compound; space group; system; functional; remark; result
amorphous As2Se3; -; reaction As-As + HF → As-F + H-As of one molecule with one As-As bond, at one 2.46 Å bond picked as typical, with the attacked As bonded to 2 Se and 1 As, and the leaving As to 2 Se and 1 As at angles of 88° and 105° to the bond; transition-state theory on r²SCAN+rVV10; "not checked against measurements; a learned potential made the glass; the highest of 2 saddles; no tunnelling or back reaction"; "log10 of the prefactor in s⁻¹ (including the zero-point term, 25 °C) 13.8; log10 of the rate constant in s⁻¹ (once the molecule is beside the bond, 400 °C) -1.8; log10 of the rate per bond in s⁻¹ (in equilibrium with the gas at 1 bar, 400 °C) -5.0; log10 of the prefactor in s⁻¹ (including the zero-point term, 400 °C) 12.8; log10 of the rate constant in s⁻¹ (once the molecule is beside the bond, 900 °C) 4.2; log10 of the rate per bond in s⁻¹ (in equilibrium with the gas at 1 bar, 900 °C) -0.2"
the reaction Rh(C2H4)2(Cp)* → Rh(cyclo[CCHCHCHCH])(C2H4)2* + H* on Rh(211); -; -; r²SCAN+rVV10//rev-vdW-DF2; "the same calculation in rev-vdW-DF2 missed its lab check; an adsorbate's ring lies on the surface, and has nearly left its metal; the barrier may be far too high, as the path may not begin at the reactant's lowest pose; only an estimate, as no saddle converged; the slab's lower magnetic state isn't used"; activation barrier from the adsorbed reactant 0.46 eV
first intermediate in the aqueous oxidation of the Ge-Si bond of Ge(OH)-Si at a corner of a ten-atom cage cut from silicon and capped with H, as on a (111) face, with Si elsewhere (a cluster model of SiGe) by H2O2; -; "3 further explicit waters, etchant at 1 mol/L, multistep oxidation; at this point: with the bond whole"; ωB97M-V/SMD//B3LYP-D4; -; "Ge-Si Wiberg bond order (bond to the leaving group) 0.88; intrinsic atomic orbital charge on the central Ge 0.20 e; intrinsic atomic orbital charge on the leaving Si 0.61 e"
fivefold-coordinated site on the α-AlF3 (01-12) surface; -; reaction Al* + 3 F* + 2 PEt3(g) → Al vacancy + AlF3(PEt3)2(g) at a top Al atom (originally bonded to 5 F), 1.92 nm² cell; r²SCAN+rVV10; not checked against measurements; overall reaction energy per atom removed 3.22 eV
reaction ScCp2Cl(g) + 5/14 Si3H8(g) → ScSi(s) + 2 CpH(g) + 1/14 SiCl2(g) + 6/7 HCl(g); -; -; RPBE//rev-vdW-DF2; this method missed its lab check, putting depositions too far uphill; "electronic reaction energy 2.16 eV; reaction free energy with each gas at 1 bar (200 °C) 1.21 eV; reaction free energy with each gas at 1 bar (300 °C) 1.01 eV; reaction free energy with each gas at 1 bar (400 °C) 0.82 eV"
h-boron nitride; P63/mmc; point defect V_B, net spin 1 μB at charge 0 and 2 μB at charge -1; HSE06; "may be a broken-symmetry spin state; such values missed their lab check"; "relaxation energy (charge 0, from the geometry of charge -1) 0.44 eV; Huang Rhys factor (charge 0, from the geometry of charge -1) 5.6; effective phonon energy (charge 0, along the 0/-1 configuration coordinate) 65 meV; relaxation energy (charge -1, from the geometry of charge 0) 0.44 eV; Huang Rhys factor (charge -1, from the geometry of charge 0) 5.6; effective phonon energy (charge -1, along the 0/-1 configuration coordinate) 65 meV"
diffusion of the interstitial C along the Σ3 (112)[1-10] symmetric tilt grain boundary in fluorite CoSi2; -; -; RPBE; "not checked against measurements; some host atoms leave their sites in the lowest form"; "migration barrier (along [1-10]) 0.95 eV; migration barrier (along [11-1]) 1.60 eV"
the aqueous equilibrium [Y(C2H4NO2)(H2O)6]²⁺ ⇌ [Y(C2H4NO2)(OH)(H2O)5]⁺ + H⁺; -; ligand, in any protonation state: glycinate; r²SCAN-D4/SMD//B3LYP-D4 with 12 explicit outer waters; "the same calculation in ωB97M-V/SMD missed its lab check; the method's mean absolute error on like measurements is 2.6 log units"; pKa at 25 °C 5.3
amorphous ternary oxide containing gallium and zinc in a mole ratio of 1 to 1; -; Zn atom (bonded to 4 O at 1.90 to 2.16 Å), defect-free, quenched sample 3; LAK on r²SCAN geometries; "such values missed their lab check; a learned potential made the glass"; quadrupole coupling C_Q of ⁶⁷Zn -27.2 MHz
β-gallium sesquioxide; -; Li_Ga–In_Ga, charge -1, spin 1/2, on the Ga site with 4 O at a mean 1.84 Å and the Ga site with 6 O at a mean 2.00 Å, about C1 symmetry, nucleus: O with 2 Ga at 1.78 to 1.84 Å and 1 Li at 1.83 Å, 2.77 Å from the atom with the most spin; HSE06; -; "principal ¹⁷O hyperfine value (smallest in size) -0.24 MHz; principal ¹⁷O hyperfine value (middle in size) -0.30 MHz; principal ¹⁷O hyperfine value (largest in size) -24.6 MHz; core-polarization part of the isotropic ¹⁷O hyperfine coupling 6.66 MHz"
NF3/wz-ZnO(10-10) (clean); -; coverage 0.75 per nm², reacted: split into NF (on O) and 2 × F (on Zn), 2 F-N bonds opened; r²SCAN+rVV10; "not checked against measurements; other products may be lower"; reactive adsorption energy from the gas (negative if exothermic) -2.95 eV
amorphous SiO2 surface carrying 4.1 × 10¹⁴ OH/cm²; -; "band of the Si-C stretch of CH2 bonded to C and Si (mixed with the skeletal bend at Si bonded to C, two Cl and O; one mode per cell) at the reacting site before the step O-H* + O-Si(nPr)Cl2* → (O)2Si(nPr)Cl* + HCl (earlier: Si(nPr)Cl3 binds at O-H and loses Cl as HCl), 1.5 nm² cell"; r²SCAN+rVV10; one small patch, and a learned potential made the glass; "mean length of the stretching bonds 1.841 Å; Cartesian force constant between the bond's two atoms (along the bond) 15.6 eV/Å²; share of the named motion in the band 50 %"